Task: estimate the r2SCAN+rVV10 result for Mn1 Se6 Ta3 (space group P6_322, #182).
Answer: volume per atom 20 Å³/atom

Task: estimate the r2SCAN+rVV10 result for Br4 Pb1 Rb2 (space group Pbca, #61).
Answer: volume per atom 39 Å³/atom